Calculations on Ge on Y's site next to Hf on Y's site in cubic Y2O3 (Ia-3) (in its lowest form at each charge) with DFT-HSE06 (remark: the supercell may bias an open shell's anisotropy; not checked against measurements) yield an E_f(strained) − E_f(unstrained) for q = -1 at EF = E_VBM, hydrostatic ΔV/V0 = -1.5% of 7 meV, an E_f(strained) − E_f(unstrained) for q = -1 at EF = E_VBM, hydrostatic ΔV/V0 = +1.5% of -16 meV, a strain-induced change in formation energy of the defect in charge state -1 with the Fermi level at the valence band maximum, most favourable orientation, (001) biaxial strain of -2% of -142 meV, a strain-induced change in formation energy of the defect in charge state -1 with the Fermi level at the valence band maximum, most favourable orientation, (001) biaxial strain of +2% of -217 meV, a formation enthalpy change of the defect in charge state -1 with uniaxial loading along [110] to -1% strain, preferred orientation, Fermi energy at the valence-band edge of -71 meV and a formation enthalpy change of the defect in charge state -1 with uniaxial loading along [110] to +1% strain, preferred orientation, Fermi energy at the valence-band edge of -62 meV.

With HSE06 ΔSCF on r²SCAN geometries, we obtain for an O atom (neighbours Zn at 1.91 Å (which has 3 O), Zn at 2.00 Å (5 O), Zn at 2.04 Å (4 O), Zn at 2.20 Å (5 O); 2.49 Å from the defect) at an O vacancy holding one H (charge +1; as H on metal; the missing O was bonded to 4 Zn; nearest metals Zn at 1.8 Å, Zn at 1.8 Å, Zn at 2.0 Å, Zn at 2.4 Å and Zn at 3.1 Å) in amorphous In-Zn oxide (In:Zn = 1:2) (remark: not checked against measurements; a learned potential made the glass; without the cell's charged background, about 0.2 eV higher per unit of positive charge) a XPS chemical shift ΔEb of the O 1s level relative to its mean in the defect-free film of 0.22 eV.

Calculations on a nitrogen-on-boron antisite defect in zinc-blende BN (charge -1, spin 1/2, about Cs symmetry, nucleus: N with 4 B at 1.54 to 1.57 Å, 2.38 Å from the atom with the most spin, mean of 2 alike) with DFT-HSE06 yield a spin-up minus spin-down p occupation in the atom's PAW sphere of 0.012 electrons.

With PBE0-D3(BJ)/SMD//B3LYP-D4, we obtain for aqueous Si–Si bond cleavage in Si(SiH₃)₂F-SiH₃ (a cluster model of silicon) by H2O with the assistance of NH₃ (with 3 extra explicit water molecules and 1 M etchant, via an associative route) (remark: this method missed its lab check; in ωB97M-V/SMD it lies below a neighboring minimum, so is no barrier from that side) a Gibbs free energy of TS3 (H transfer) relative to the separated reactants at 25 °C of 41.5 kJ mol⁻¹.